DFT results

formula  symmetry  method  remark  highest phonon wavenumber at q = 0 (without LO–TO splitting) [1/cm]
GaH4Na  Cmcm, No. 63  r2SCAN  without LO-TO splitting  1909
CaYAgTeSe2  Cmcm  r2SCAN+rVV10  has imaginary modes; without LO-TO splitting  206
Y3Mg2VS8  R-3m  r2SCAN  without LO-TO splitting  366
Ni3Pt  I4/mmm  r2SCAN  without LO-TO splitting  261
AgAuF4  I4/mcm, No. 140  r2SCAN  without LO-TO splitting  553
K2PdSe2  Immm  r2SCAN+rVV10  without LO-TO splitting  234
Ca7CuPt2O12  C2  r2SCAN  without LO-TO splitting  645
AlBBaO4  Cm, No. 8  r2SCAN  without LO-TO splitting  993